DFT results

With HSE06, we obtain for Nb6WFe (Amm2) a calculated electronic band gap of 0.00 eV.
With TPSSh, we obtain for BaCaTe2 (P4/mmm) (on the lattice of BaSrTe2) a calculated electronic band gap of 2.32 eV.
Calculations on CsSbN2 (Fd-3m) (under 1 GPa pressure) with HSE06 yield a calculated electronic band gap of 1.53 eV.
With HSE06+D3(BJ), we obtain for C14H10 (P21) (at 1 GPa) a calculated electronic band gap of 3.52 eV.